DFT results

When Sr2GeMnO6 (space group P-3m1) is calculated with BLYP (remark: not the ground state), the net magnetic moment is 0.30 μB per atom.
When LaFe3Si2 (space group P6/mmm) ((0001) biaxial strain, ε = +1.2%) is calculated with rSCAN, the net magnetic moment is 0.00 μB per atom.
When Bi2Fe2Co2O9 (space group P21/c) is calculated with PBE+U, the net magnetic moment is 0.00 μB per atom.
When CoPd (space group P-6m2) is calculated with AM05, the net magnetic moment is 1.11 μB per atom. Measurements on CoPd (Fm-3m) find a saturation moment per atom of 1.16 μB (extrapolated to 0 K and infinite field, magnetic induction).
When FeSi (space group P213) (on the lattice of RuSi) is calculated with DFT (PBEsol), the net magnetic moment is 0.51 μB per atom. Experiment gives unstrained FeSi (phase not stated) a saturation moment per atom of 0.1 μB (5 K, disordered alloy, per Fe atom, magnetisation measurements).
We ran DFT-LDA on MnS2 (space group Pnnm) (remark: not the ground state) and found that its net magnetic moment is 0.27 μB per atom.
When ordered MnPS1.5Se1.5 (space group Cm) is calculated with rev-vdW-DF2, the net magnetic moment is 0.00 μB per atom.
We ran rev-vdW-DF2 on VPtSe2Te2 (space group P2/m) and found that its net magnetic moment is 0.24 μB per atom.
When FeCoNiAl (space group P4mm) (+1.5% shear strain between [100] and [001]) is calculated with DFT-LDA, the net magnetic moment is 1.13 μB per atom.
When Bi2FeAlO6 (space group Pmm2) ((001) biaxial strain, ε = +1%) is calculated with rev-vdW-DF2 (remark: not the ground state), the net magnetic moment is 0.50 μB per atom.
When PtCrO2 (space group R-3m) is calculated with DFT (PBE) (remark: not the ground state), the net magnetic moment is 0.74 μB per atom.
We ran WC on CuFeSeTe (space group R3m) and found that its net magnetic moment is 0.69 μB per atom.